{"compound": "AlGa2P2Sb", "space_group": "Cm", "method": "LAK", "remark": "doubtful: it includes the strain energy of another functional's geometry", "heat of formation [eV atom⁻¹]": -0.5}
{"compound": "ScInO3", "space_group": "Pnma", "method": "HSE06", "heat of formation [eV atom⁻¹]": -2.5}
{"compound": "CaZn3O4", "space_group": "Pm-3m", "method": "AM05", "heat of formation [eV atom⁻¹]": -1.7}
{"compound": "TaTiMoRh", "space_group": "P4mm", "method": "HSE06", "heat of formation [eV atom⁻¹]": -0.6}
{"compound": "BaSr3Mg2P4", "space_group": "Cm", "method": "mBEEF", "heat of formation [eV atom⁻¹]": -1.2}
{"compound": "AlInGa4P4Sb2", "space_group": "C2", "method": "PET-OMat-S (machine-learned potential)", "heat of formation [eV atom⁻¹]": -0.3}
{"compound": "Ba2LaTaO6", "space_group": "R-3", "method": "vdW-DF-C09", "remark": "doubtful: it includes the strain energy of another functional's geometry", "heat of formation [eV atom⁻¹]": -3.5}
{"compound": "Cs2AuP", "space_group": "Cmcm", "method": "r²SCAN", "heat of formation [eV atom⁻¹]": -0.6}
{"compound": "CaInO2Br", "space_group": "C2/m", "method": "MACE-MPA-0 (machine-learned potential)", "heat of formation [eV atom⁻¹]": -2.2}
{"compound": "Al3GaSb3P", "space_group": "R3m", "method": "HSE06", "heat of formation [eV atom⁻¹]": -0.3}
{"compound": "YScCS", "space_group": "P-3m1", "method": "r²SCAN", "heat of formation [eV atom⁻¹]": -1.5}
{"compound": "Mg2ZnCdTe4", "space_group": "Pm", "method": "SevenNet-l3i5 (machine-learned potential)", "heat of formation [eV atom⁻¹]": -0.7}
{"compound": "CaAg2Zn2", "space_group": "I4/mmm", "method": "SG4", "heat of formation [eV atom⁻¹]": -0.2}
{"compound": "Sc2Ge", "space_group": "P6_3/mmc", "method": "HSE06", "heat of formation [eV atom⁻¹]": -0.6}
{"compound": "Cs2SiCl6", "space_group": "Fm-3m", "method": "PBEsol", "heat of formation [eV atom⁻¹]": -1.7}
{"compound": "Y2VAsO8", "space_group": "I-4m2", "method": "mBEEF", "heat of formation [eV atom⁻¹]": -3.0}
{"compound": "Ti5Pt3", "space_group": "P-4m2", "method": "rev-vdW-DF2", "remark": "doubtful: it includes the strain energy of another functional's geometry", "heat of formation [eV atom⁻¹]": -0.8}
{"compound": "LuHfGe4", "space_group": "Pm", "method": "r²SCAN", "heat of formation [eV atom⁻¹]": -0.6}
{"compound": "Cs2PtF6", "space_group": "Fm-3m", "method": "vdW-DF2", "heat of formation [eV atom⁻¹]": -2.5}
{"compound": "WPt2Cu", "space_group": "P4/mmm", "method": "r²SCAN", "heat of formation [eV atom⁻¹]": -0.3}
{"compound": "Mg2AuAg", "space_group": "Fm-3m", "method": "r²SCAN", "heat of formation [eV atom⁻¹]": -0.4}
{"compound": "CaFeF6", "space_group": "R-3", "method": "SOGGA11", "remark": "doubtful", "heat of formation [eV atom⁻¹]": -2.5}
{"compound": "Ca4ZnCuO6", "space_group": "C2/m", "method": "SevenNet-l3i5 (machine-learned potential)", "heat of formation [eV atom⁻¹]": -2.2}
{"compound": "In2AlGaNSb3", "space_group": "Pmm2", "method": "rMS-RPBEl", "heat of formation [eV atom⁻¹]": 0.1}
{"compound": "BaCaZnAs2", "space_group": "Cmc2_1", "method": "PET-OMat-S (machine-learned potential)", "heat of formation [eV atom⁻¹]": -1.0}
{"compound": "HfCoNiSi3", "space_group": "R3m", "method": "r²SCAN+rVV10", "remark": "doubtful: it includes the strain energy of another functional's geometry", "heat of formation [eV atom⁻¹]": -0.5}
{"compound": "TiV2MoSe6", "space_group": "R3", "method": "AM05", "remark": "doubtful: it includes the strain energy of another functional's geometry", "heat of formation [eV atom⁻¹]": -0.7}
{"compound": "Pt7Ni2", "space_group": "P-31m", "method": "HSE06", "heat of formation [eV atom⁻¹]": -0.3}
{"compound": "Cs3ReO4", "space_group": "I-42m", "method": "r²SCAN", "heat of formation [eV atom⁻¹]": -1.8}
{"compound": "Ti2CSi", "space_group": "Imm2", "method": "vdW-DF2", "heat of formation [eV atom⁻¹]": -0.3}
{"compound": "YAuOSe", "space_group": "Cmme", "method": "PBEsol", "heat of formation [eV atom⁻¹]": -1.9}
{"compound": "Cd4Hg2Se4TeS", "space_group": "Cm", "method": "r²SCAN-L", "heat of formation [eV atom⁻¹]": -0.5}